Simulation summary

When B2AlP2As in P3m1 (-1.2% uniaxial strain along [0001]) is calculated with PBE+D3, the lowest zone-center optical phonon frequency (negative if imaginary) is 102.9 cm-1.
We ran PBE on Zn2SSe in P-4m2 and found that its lowest zone-center optical phonon frequency (negative if imaginary) is 79.25 cm-1, its one-third of the trace of the high-frequency dielectric tensor is 6.612 and its orientationally averaged refractive index in the long-wavelength limit is 2.571.
When CoPtNi₂ intermetallic in No. 47 is calculated with SevenNet-0 (machine-learned potential), the lowest zone-center optical phonon frequency (negative if imaginary) is 87.14 cm-1.
When W2Pt in Fm-3m (on the lattice of W2Ni) is calculated with EAM (force field), the lowest zone-center optical phonon frequency (negative if imaginary) is 167.3 cm-1.
When Fe₄CoPd₂Ni intermetallic in No. 160 is calculated with MACE-MPA-0 (machine-learned potential), the lowest zone-center optical phonon frequency (negative if imaginary) is 73.62 cm-1.
When hcp elemental silver is calculated with PBE, the lowest zone-center optical phonon frequency (negative if imaginary) is 65.04 cm-1.
When RuFe₃Si₄ (ruthenium iron silicide) in No. 146 (biaxial ε∥ = -0.5%, (0001) plane) is calculated with PBEsol, the lowest zone-center optical phonon frequency (negative if imaginary) is 191.0 cm-1.
We ran r2SCAN on TaP in I41md and found that its lowest zone-center optical phonon frequency (negative if imaginary) is 141.4 cm-1.